Computed values

According to DFT-r2SCAN, the As vacancy at the As core of the 90° Shockley partial in AsGa (space group F-43m, #216) (Burgers vector 1/6⟨112⟩, line along ⟨110⟩, glide plane (111), core structure: glide set, with the double-period reconstruction, one defect per 16.0 Å of line) (remark: not checked against measurements; a neighbour fills the vacancy at the core or in the bulk) has a transition level above the bulk valence band (+1/-1, in the bulk) of 0.57 eV and a transition level above the bulk valence band (-1/-3, in the bulk) of 0.81 eV.